Calculated properties

We ran rev-vdW-DF2//r²SCAN+rVV10 on the reaction GeH4(g) → GeH3* + H* (dissociative adsorption) at the two atoms of one dimer (bare Si and bare Si) on clean Si0.5Ge0.5(001)-2×1 (2.46 nm² cell) (remark: r2SCAN+rVV10 missed its lab check on barriers; one random arrangement of the alloy) and found that its activation barrier from the adsorbed state is 0.37 eV, its ETS relative to separated reactants is 0.06 eV and its activation energy of the reverse reaction is 2.11 eV.

We ran ωB97X-D3(BJ) on gaseous Zn(OH)⁻ (singlet, anion of: hydroxozinc) and found that its zero-point energy is 0.297 eV.

We ran transition-state theory with Eckart tunneling on PW6B95-D3(BJ)//ωB97X-D3(BJ) on the gas-phase addition MoO2Br2 + N2H4 → MoO(NH2NH)(OH)Br2 (remark: not checked against measurements; may be far slower at low pressure) and found that its log10 of the bimolecular rate constant in cm³/(molecule·s) at 100 °C (high-pressure limit) is -22.6, its log10 of the bimolecular rate constant in cm³/(molecule·s) at 200 °C (high-pressure limit) is -21.1, its log10 of the bimolecular rate constant in cm³/(molecule·s) at 300 °C (high-pressure limit) is -20.1 and its log10 of the bimolecular rate constant in cm³/(molecule·s) at 400 °C (high-pressure limit) is -19.3.

When the gas-phase dissociative ionization e⁻ + SiHFBr2 → SiFBr2⁺ + H + 2 e⁻ is calculated with CCSD(T)//ωB97X-D3(BJ) (remark: not checked against measurements), the thermodynamic threshold energy at 0 K is 11.81 eV.

When an O atom (neighbours Ga at 1.88 Å (which has 4 O), Ga at 1.90 Å (4 O), Zn at 1.98 Å (4 O)) in low-density amorphous InGaZnO₄ (5.24 g/cm³) (quenched structure 2, no defects, broadening of 1 eV, energy axis shifted so the ZnO peak matches experiment) is calculated with r²SCAN with a full core hole (remark: such values missed their lab check; a learned potential made the glass), the O K-edge onset energy (σ = 0.25 Mb) is 532.31 eV, the spectral centroid Ec of the oxygen K-edge absorption in the range 528 to 548 eV is 538.52 eV, the oxygen K-edge absorption peak energy (1st of 3 peaks) is 534.7 eV, the O K-edge absorption peak energy (2nd of 3 peaks) is 538.1 eV and the O K-edge photoabsorption peak location (no. 3 of 3) is 544.0 eV.

We ran r²SCAN+rVV10//rev-vdW-DF2 on the decomposition of surface-bound CCH₂CH₂C to surface-bound CCH₂CHC and hydrogen adatom on Ru(0001) (remark: the same calculation in rev-vdW-DF2 missed its lab check) and found that its Ea from the adsorbed reactant is 0.45 eV.

When V_O near an interface of Hf₀.₅Zr₀.₅O₂/SiO₂/Si(001) (2.3 Å into the amorphous SiO2 from interface 3, the second interface of SiO2 with Hf0.5Zr0.5O2, at a site bonded to 2 Si) is calculated with DFT (r2SCAN) (remark: one site in one model; shallow levels aren't counted), the single stable charge state over the full range of EF in the Si gap is 0.00 e.

We ran r²SCAN+rVV10//PBE0-D3(BJ) on the gas-phase reaction Pt(CH2CHCH2)2 → Pt + CH2CHCH2CH2CHCH2 (remark: not checked against measurements; spin-orbit coupling is treated only roughly; a ground state's spin is unsure) and found that its ΔH_rxn at 298 K is 409.5 kJ/mol.

When calcium digermanide (CaGe₂) in P6₃mc (after r2SCAN structural relaxation) is calculated with hybrid DFT (HSE06), the (ρ₀λ)_a, constant mean free path is 108 ×10⁻¹⁶ Ω m², the (ρ₀λ)_c, constant mean free path is 132 ×10⁻¹⁶ Ω m² and the ρλ (constant λ, from direction-averaged σ) is 115 ×10⁻¹⁶ Ω m².

When MoOCl4 adsorbed on Mo(110) precovered with 10.7 Si per nm² (1.12 nm² cell) is calculated with rev-vdW-DF2 (remark: this method missed its lab check on clean surfaces; the surface itself rearranges; an adsorbed state may be short-lived; it may split as it lands; a ligand has nearly left the adsorbed molecule), the adsorption energy, with more negative values meaning stronger binding is -2.56 eV and the adsorption energy difference from the bare surface (positive if weaker) is 3.52 eV.

We ran B2GP-PLYP-D3(BJ)//ωB97X-D3(BJ) on the reaction AlBr₃(g) → AlBr₂(g) + Br(g) (remark: not checked against measurements) and found that its 0 K bond dissociation energy is 4.14 eV.

We ran HSE06 ΔSCF on r²SCAN+rVV10 geometries on an F atom (bonded to Si of the surface; accepting an H bond from N) of reacted XeF2 (split into Xe (with no bond to the surface), F (with no bond to the surface) and F (on Si)) on β-Si3N4(0001) with 6.0 NH2 and 6.0 NH per nm² (coverage 0.67 per nm²) (remark: its lab check passed, but had no case like this; other products may be lower) and found that its BE(F 1s) relative to E_vac of the surface prior to adsorption (single-line experimental calibration) is 689.58 eV.